Computed values

| formula | symmetry | case | method | density of states within about 0.4 eV of the Fermi energy [states/eV per atom] |
|---|---|---|---|---|
| LaGaAl3 | I4mm, no. 107 | neutral lanthanum antisite on the aluminum site (La_Al) (4-fold site), 45-atom host supercell | DFT (r2SCAN) | 0.445 |
| Mg3Hf2 | R-3m | W substituting for Hf, 1 in 14 | rVV10 | 0.680 |